| Compound | System | Method | Remark | IIR per cell (in-plane, x + y) [km/mol] |
|---|---|---|---|---|
| a-InGaZnO4 (6.9 OH/nm²) | band of the O-H stretch of OH bonded to two Zn (one mode per cell) at the reacting site before the step O-H* + WF6 → O-WF5* + HF, cell covering 1.2 square nanometres | PBEsol | not checked against measurements; one small patch, and a learned potential made the glass; rough, from few k-points | 89 |